DFT results

Q: What does r2SCAN, with HSE06's ε∞ give for BaMnTeO6 (P312)?
A: The maximum thickness-mode coupling k_t² for longitudinal bulk acoustic waves is 0.5 %, the highest longitudinal piezoelectric g constant is 32.1 mV m/N, the max. harvester FoM e$_{31}$,f²/ε is 2.4 GPa and the k²_max (thickness-shear mode) is 2.1 %.